Simulation summary

plasma-free, thermal ALD of TiSi₂ on the Si-terminated (111) face of its C54 polymorph, dosing Ti(N(CH₃)₂)4 before SiH₃N(CH₃)₂, doses: 10 Pa for 2 s then 100 Pa for 10 s, with 5 s purges by a mean-field microkinetic model on r²SCAN+rVV10//rev-vdW-DF2 (worse than guessing on published processes) (remark: this model missed its lab check; growth from the precursor alone may be false; the model has no sink for the precursor's carbon, so any that stays limits growth; saturation is unsure, as dense layers rebuild the surface; no growth of TiSi2, with solid SiC favoured; that may be false, as this functional puts deposition too far uphill) → net growth per cycle of silicon at a deposition temperature of 100 °C 0.00 atoms/nm², net growth per cycle of titanium at a deposition temperature of 100 °C 0.00 atoms/nm², net growth per cycle of silicon at a deposition temperature of 200 °C 0.00 atoms/nm², net growth per cycle of titanium at a deposition temperature of 200 °C 0.00 atoms/nm²
thermal-mode ALD of TaSi₂, step 1 TaBr₅, step 2 SiHCl₃, step 3 H₂, on the Si-terminated TaSi₂(10-12) growth surface, doses: 10 Pa for 2 s then 100 Pa for 10 s then 100 Pa for 10 s, with 5 s purges by a mean-field microkinetic model on r²SCAN+rVV10//rev-vdW-DF2 (worse than guessing on published processes) (remark: this model missed its lab check; some by-products' volatility is assumed; saturation is unsure, as dense layers rebuild the surface; no growth of TaSi2; that may be false, as this functional puts deposition too far uphill) → net growth per cycle of silicon at a deposition temperature of 100 °C 0.00 atoms/nm², net growth per cycle of tantalum at a deposition temperature of 100 °C 0.00 atoms/nm², net growth per cycle of silicon at a deposition temperature of 200 °C 0.00 atoms/nm², net growth per cycle of tantalum at a deposition temperature of 200 °C 0.00 atoms/nm², net growth per cycle of silicon at a deposition temperature of 300 °C -0.14 atoms/nm², net growth per cycle of tantalum at a deposition temperature of 300 °C -0.072 atoms/nm²
thermal atomic layer deposition of WSi₂ from WCl₆, followed by SiCl₄ and then H₂, on the Si-terminated (112) surface of tetragonal WSi₂, doses: 10 Pa for 2 s then 100 Pa for 10 s then 100 Pa for 10 s, with 5 s purges by a mean-field microkinetic model on RPBE//rev-vdW-DF2 (worse than guessing on published processes) (remark: this model missed its lab check; some by-products' volatility is assumed; saturation is unsure, as dense layers rebuild the surface; no growth of WSi2; that may be false, as this functional puts deposition too far uphill) → net growth per cycle of silicon at a deposition temperature of 200 °C 0.00 atoms/nm², net growth per cycle of tungsten at a deposition temperature of 200 °C 0.00 atoms/nm², net growth per cycle of silicon at a deposition temperature of 300 °C -0.28 atoms/nm², net growth per cycle of tungsten at a deposition temperature of 300 °C -0.14 atoms/nm²